Calculated properties

pristine titanium (0001) substrate, O atom (in OH; bonded to H, and to 3 Ti of the surface) of reacted acetic acid (split into C2H3O (on Ti) and OH (on Ti)), adsorbate coverage of 0.84 per nm²; r2SCAN ΔSCF on r2SCAN+rVV10 geometries (remark: not checked against measurements; other products may be lower); O 1s BE shift (adsorbate-free surface WF added, ref. O bound to H and C in AcOH gas): -2.75 eV; initial-state part of the O 1s shift (relative to O bonded to H and C in gaseous AcOH, after adding the adsorbate-free surface's work function): 0.87 eV; final-state (screening) part of the O 1s shift (relative to O bonded to H and C in gaseous AcOH, after adding the adsorbate-free surface's work function): -3.62 eV